[PBEsol ΔSCF on HSE06 geometries] HfO₂ on SiO₂ (both amorphous), O atom (bonded to 3 Hf at 2.06 to 2.12 Å; 3.6 Å from the defect's centre; 2.0 Å into the amorphous HfO2 from the interface) at an O vacancy with added H (charge +1; at the interface) in a stack (remark: atoms' shifts narrowly missed their lab check; one small model of the interface): EB(O 1s, with defect) − EB(O 1s, same atom without defect) = 0.18 eV, O 1s chemical shift due to initial-state effects, relative to the same atom in the defect-free system = 0.19 eV, final-state contribution to the O 1s core-level shift relative to the same atom without the defect = -0.01 eV
[RPBE on rescaled r2SCAN geometries] AlOs (Pm3̄m), freestanding 1.47-nm-diameter nanowire oriented along the [100] direction, 38 atoms per unit cell, composition Al₁₉Os₁₉, T = 300 K, transport along the wire axis (remark: not checked against measurements; functionals differ widely on its moments): conductance in the ballistic limit = 17.9 G₀, Sharvin conductance per unit area = 0.795 ×10¹⁵ S/m², ballistic conductance per unit area relative to bulk = 0.645, electrical conductivity normalized to the bulk value for the same constant relaxation time = 0.435, relative contribution of the majority spin channel to the total ballistic conductance = 49 %
[optB88-vdW//rev-vdW-DF2] reaction ScCp2* + H* → Sc(Cp)* + CpH* on Sc/Si-terminated ScSi(010) (axes c < a < b) (remark: this method puts whole depositions too far uphill): surface reaction energy ΔE, each adsorbate in its own cell = 1.85 eV
[r²SCAN] amorphous Ga₂O₃ (a-Ga₂O₃), O atom (bonded to 4 Ga; 3.42 Å from the defect) at an O vacancy holding two H (charge +2; as one H on metal and a hydroxyl; the missing O was bonded to 3 Ga; nearest metals Ga at 1.9 Å, Ga at 2.3 Å, Ga at 2.5 Å, Ga at 2.7 Å and Ga at 2.9 Å) (remark: such values missed their lab check; a learned potential made the glass): ¹⁷O quadrupole coupling constant (C_Q) = 2.44 MHz, asymmetry parameter η of the electric field gradient tensor = 0.56
[GGA-PBEsol] single Al adatom at a close-packed step of V(110): adatom energy at the step bottom relative to the terrace = -0.954 eV
[GGA-PBEsol] B diffusion along the Σ5(210)[001] STGB in fcc Cu (remark: the same calculation in r2SCAN missed its lab check): Em(B_i) along [001] = 1.07 eV
[one-shot HSE06 on r2SCAN+rVV10 orbitals and geometries] slab model of the monoclinic HfO₂ (011) surface (P21/c, free-standing, 8 cation layers), 3 added O (peroxo) per side per 37 Å² cell (remark: this method missed its lab check; the k-mesh can miss a band edge): depth of the bulk valence band maximum below the average of the two surface vacuum levels = 9.21 eV
[r2SCAN+rVV10] lone Br atom on free-standing monolayer h-BN with a four-atom defect hole consisting of one N site and its three neighbouring sites, at the maximum of the minimum-energy path through the sheet (remark: bonds of the sheet break open; the top is no saddle, but the path's highest minimum): distance from the midplane of the sheet = 1.12 Å, net Bader charge of bromine = 0.39 e, local magnetic moment of Br (PAW sphere) = 0.18 μ_B, nearest-neighbor distance from guest Br to sheet N = 1.85 Å, displacement of the most displaced sheet atom = 0.81 Å, distortion energy of the sheet = 0.33 eV
[r²SCAN] amorphous In-Ga-Zn oxide (In:Ga:Zn = 1:3:6), Zn atom (with a share of the trapped electrons; neighbours O at 1.92, 1.92 and 2.33 Å; nearest metal Zn at 2.45 Å; 4.58 Å from the defect) at interstitial H (charge -1; as a hydroxyl; nearest metals Zn at 2.4 Å, Ga at 2.4 Å, Zn at 2.5 Å, Zn at 2.6 Å and Ga at 2.6 Å) (remark: not checked against measurements; a learned potential made the glass; metals trap two of the electrons, and in HSE06 such forms are almost never as stable as charge +1; includes a lasting rearrangement of the glass; without the cell's charged background, about 0.2 eV higher per unit of positive charge; with the core hole its sign may differ): Zn 1s BE shift (initial state only) vs. mean Zn BE of the defect-free film = 0.75 eV, initial-state Zn 1s core-level binding energy shift relative to the same atom in the defect-free structure = 0.75 eV
[DD-PBE0 on HSE06 geometries] 4H-silicon carbide (P6₃mc), pair made of antisite Si on the C sublattice and As at the Si position, 4H polytype, charge 0, spin 1/2, on the hexagonal site of C and the quasi-cubic site of Si, about Cs symmetry, nucleus: C with 4 Si at 1.88 to 1.89 Å, 5.25 Å from the atom with the most spin (remark: this charge is never the stable one): ¹³C isotropic hyperfine parameter a_iso = 11.7 MHz, anisotropic ¹³C HFC A_aniso (A∥ = A_iso + 2A_aniso) = 0.18 MHz, Voronoi atomic spin population ρ = 0.003 electrons
[a mean-field microkinetic model on r2SCAN+rVV10//rev-vdW-DF2 (worse than guessing on published processes)] thermal (non-plasma) ALD of ZrAl₃ on Al-terminated ZrAl₃(110) with the D0₂₃ structure, using ZrBr₄, Al(CH₃)₂Cl and H₂ in sequence, doses: 10 Pa for 2 s then 100 Pa for 10 s then 100 Pa for 10 s, with 5 s purges (remark: this model missed its lab check; saturation is unsure, as dense layers rebuild the surface; the cycles deposit an excess of the co-reactant's metal, off the film's composition, with solid C favoured; the amount may depend on the film's assumed reach; the co-reactant alone keeps depositing its own metal): net growth per cycle (GPC) of Al at 400 °C = 150 atoms/nm², net growth per cycle (GPC) of Zr at 400 °C = 6.0 atoms/nm²
[r2SCAN+rVV10] hydroxylated α-cristobalite SiO₂(101) (4.9 OH/nm², single silanols), etch step (*O)3SiF + HF(g) → (*O)2SiF2 + *OH (HF breaking the Si-O back bond; biaxially strained by -2%), simulation cell of 1.57 nm² (remark: charges from the smooth valence density): Σq_Bader (gas-derived atoms, TS) = -0.10 e, net charge of the gas-derived atoms from Bader analysis of the adsorbed product state = -0.14 e
[GGA-PBEsol] clean 2×1-reconstructed Si(001) surface, band of the Ge-N stretch of NH2 bonded to Ge (mixed with the wag of NH2 bonded to Ge; one mode per cell) at the reacting site after the step NH3(g) → NH2* + H* (at neighbouring atoms of two dimers in one row (bare Ge and bare Ge)), in-plane cell area of 2.4 nm² (remark: not checked against measurements; the product may have lower forms; rough, from few k-points): IR intensity per cell summed over both in-plane directions = 61 km/mol
[r2SCAN+rVV10] m-WO₃(001), clean surface, etch step COF2(g) → COF (on 1 O) + F (on 1 W) (COF2 breaking its C-F bond), surface area of 1.08 nm² per cell (remark: not checked against measurements): reaction energy referenced to the separated reactants = -0.70 eV
[optB88-vdW//rev-vdW-DF2] SiH(CH₃)₃ adsorbed on Mo(110) with a precoverage of 4.5 N(CH₃)₂ nm⁻², in-plane cell area 1.12 nm² (remark: the same calculation in rev-vdW-DF2 missed its lab check on clean surfaces): binding energy to the surface (negative if bound) = -0.49 eV
[r2SCAN+rVV10] a free-standing (100) film of 6 cation layers cut from α-PbO2-type (Pbcn) GeO2, indexed on a 4.3 × 5.3 × 4.8 Å cell, with 3 H2O taken up on each face per 25 Å² cell (remark: not checked against measurements; some molecules are loosely bound and turn easily; sensitive to the arrangement of H): ⟨d_bond⟩ in cation layer 1 from the higher-E_vac face = 1.881 Å, ⟨d_bond⟩ in cation layer 2 from the higher-E_vac face = 1.887 Å, ⟨d_bond⟩ in cation layer 3 from the higher-E_vac face = 1.890 Å, ⟨d_bond⟩ in cation layer 4 from the higher-E_vac face = 1.890 Å, ⟨d_bond⟩ in cation layer 5 from the higher-E_vac face = 1.887 Å, ⟨d_bond⟩ in cation layer 6 from the higher-E_vac face = 1.881 Å
[HSE06] polar orthorhombic (Pca21) Hf0.5Zr0.5O2 with N on 3.12% of the anion sites and F on 3.12% of the anion sites, stress-free, one quasi-random Hf16Zr16O60N2F2 cell (remark: not checked against measurements): mean electronic dielectric constant = 4.58
[DD-PBE0 on HSE06 geometries] wurtzite gallium nitride, pair made of Mg at the Ga position and Mg at the Ga position, charge -1, spin 1/2, about Cs symmetry, nucleus: Ga with 4 N at 1.93 to 1.96 Å, 4.96 Å from the atom with the most spin, mean of 2 alike: nuclear quadrupole coupling constant (NQCC) of gallium-69 = -5.67 MHz, Voronoi atomic spin population ρ = 0.002 electrons
[HISS] a regular Si-Si bond with added OH near the interface of nitrided SiO2 on Si(001), 1.2 Å into the Si from interface 1 (remark: one site in one model; a metastable level in HSE06; a lower structure may be missing; its rebonding leaves an atom further out short of a bond; the defect moves or rebonds away from this site; the same calculation in HSE06 missed its lab check): 0/-1 trap level above the silicon valence band edge = 1.25 eV
[rev-vdW-DF2] bare Ta(110) substrate, ordered monolayer of the sulfonic acid C18H38O3S (R-SO3H → RSO3* + ½ H2, R = octadecyl), 5.21 molecules/nm², 2 per cell (remark: this kind of calculation missed its lab check; such tilts were far too large): average chain tilt angle with respect to the surface normal = 25 °
[LC-ωPBE-D3(BJ)/SMD//B3LYP-D4] aqueous cleavage of the Si-O bond of Si(C(CH3)3)(CH3)2-OSiH3 (a cluster model of a silylated oxide or low-k film) by HF, direct mechanism with no adduct intermediate, 3 additional explicit waters, etchant concentration 1 mol/L (remark: this method missed its lab check; the change with temperature is unreliable): log10 of the Eyring rate constant per bond (s⁻¹) at 80 °C and 1 M etchant = -7.1
[DD-r2SCAN] β-silicon nitride (P6₃/m), pair made of antisite Si on the N sublattice and Al at the Si position, 3-fold Si-coordinated N site, mean distance 1.73 Å, total magnetic moment 1 μB for q = +3 and 0 μB for q = +2, metastable configuration for q = +2 (remark: one charge is never the lowest (negative U); such values missed their lab check): photon energy of vertical emission on electron capture at charge +3, if radiative = 4.39 eV, vertical photoionisation energy for electron release from charge state +2 = 6.91 eV, E_opt (vertical), hole photoionization to the valence band from charge +3 = 2.56 eV
[ωB97M-V//ωB97X-D3(BJ)] gas-phase reaction MoO₂(OH)Br + H₂O → MoO₂(OH)₂ + HBr (remark: this method missed its lab check on activation energies): H(TS) − H(separated reactants) at 298 K on the singlet (S = 0) surface = 43.2 kJ mol⁻¹
[r²SCAN] amorphous phase of In-Ga-Zn-O with 3:2:1 cation stoichiometry, Ga atom (bonded to 4 O at 1.82 to 1.87 Å) (the lower in coupling of 2 such), defect-free quenched configuration #6 (remark: such values missed their lab check; a learned potential made the glass; the sign means little, as η is near 1): ⁷¹Ga quadrupolar coupling constant C_Q = 10.3 MHz, asymmetry parameter η of the electric field gradient tensor = 0.95